Computed values

According to r2SCAN meta-GGA, a neutral Nb-on-Ag antisite in intermetallic NbCo4Ag (space group F-43m) (24-atom cell, from the pure elements) has a formation enthalpy of -1.00 eV.